{"formula": "monoclinic As6Mg4NbSb", "sg": "Cm", "xc": "LAK", "remark": "doubtful", "orientationally averaged effective hole mass (harmonic average) [mₑ]": 0.863}
{"formula": "Ca2AgGaN", "sg": "P21/m", "case": "(001) surface, 14.7 Å film", "xc": "N12", "remark": "doubtful: it includes the strain energy of another functional's geometry", "surface energy γ [J m⁻²]": 0.6}
{"formula": "tetragonal O4SnSr2", "sg": "P42/ncm", "case": "lutetium at the tin position (Lu_Sn), 1-in-4 replacement", "xc": "PBEsol+D3", "total spin moment per cell [μB]": 0.999, "maximum atom-resolved spin moment [μB]": 0.208}
{"formula": "tetragonal NbRu2Zr", "sg": "P4/mmm", "case": "neutral niobium on the ruthenium site (Nb_Ru), relative to the pure elements, supercell of 32 atoms", "xc": "r2SCAN+SOC", "remark": "doubtful: it includes the strain energy of another functional's geometry", "E_form [eV]": 0.0}
{"formula": "tetragonal Mo3Nb4W", "sg": "P4/mmm", "case": "tantalum at the molybdenum position (Ta_Mo) (site 1 of 2), 1-in-12 replacement", "xc": "DFT (PBEsol)", "ΔE_sub [eV]": 0.2}
{"formula": "tetragonal Mg5Ni", "sg": "P4/mmm", "xc": "DFT-LDA", "theoretical E_gap [eV]": 0.0}
{"formula": "hexagonal Mn5Rh", "sg": "P-62m", "xc": "OFR2", "remark": "doubtful: it includes the strain energy of another functional's geometry", "formation energy per atom [eV atom⁻¹]": 0.0}
{"formula": "beta-Cu4Ti(100) surface", "case": "6.7 Å thick", "xc": "PET-MAD-S 1.6 (machine-learned potential)", "surface energy γ [J m⁻²]": 1.9}